Computed values

tetragonal PbTiO3(001) film (space group P4mm) between two short-circuited RuO2-terminated SrRuO3(001) electrodes, PbO-terminated film of 21 cation planes, cubic perovskite SrRuO3 electrodes coherently strained to the film, sharp interfaces, monodomain by r2SCAN+rVV10 (remark: not checked against measurements) => relative change in out-of-plane lattice spacing from bulk to film center at the same in-plane lattice -1.9 %, bulk value of the average out-of-plane cation–anion polar shift 0.41 Å